- olivine-type Mg2SiS4 in Pnma, orthorhombic: DFT (r2SCAN) total magnetic moment per atom 0.00 μB/atom
- monoclinic Ca7W4O19 in C2/m, monoclinic: DFT (r2SCAN) E_form -2.90 eV per atom
- Ag8Mg3Ga4WF28 in P1: DFT (r2SCAN) mass per unit volume 5.64 g/cc, E_coh per atom 4.04 eV per atom
- hexagonal LiBaSb in P6_3/mmc, hexagonal: DFT (r2SCAN) mass per unit volume 4.58 g/cc, energy above the convex hull of competing phases -66 meV per atom, E_coh per atom 3.20 eV per atom
- hexagonal Mg7Ga in P-6m2, hexagonal: DFT (r2SCAN) E_form -0.01 eV per atom
- monoclinic Li2Ni3MnO6 in C2, monoclinic: r²SCAN+U maximum on-site magnetic moment 2.73 μ_B, magnetization 0.11 T, FM stabilisation energy against the most favourable competing order -43 meV per magnetic atom
- monoclinic Sc2Mn3Ir in C2/m, monoclinic: DFT (r2SCAN) ΔE for the lowest-energy site swap of two unlike atoms 0.55 eV
- tetragonal La2Sc2O in P4/mmm, tetragonal, (211) facet: r²SCAN+rVV10 surface energy γ 1.00 J/m^2
- YAgSn in P-62m, (21-31) surface: DFT (r2SCAN) surface energy γ 1.16 J/m^2
- Y3CuGe3 in Imm2: DFT (r2SCAN) V/N 21.5 A^3/atom
- orthorhombic DyCoSi2 in Cmcm, orthorhombic, (131) facet: DFT (r2SCAN) (remark: on (131), nearest to Co and Dy) DFT-r2SCAN reaction barrier for NH3 dissociation from the adsorbed molecular precursor 1.08 eV, E_ads(dissociated NH3, adjacent fragments, r2SCAN) -0.96 eV, DFT-r2SCAN transition-state energy for bond cleavage in NH3 -0.039 eV
- orthorhombic Pt2Al in Pnma, orthorhombic: DFT (r2SCAN) V/N 14.6 A^3/atom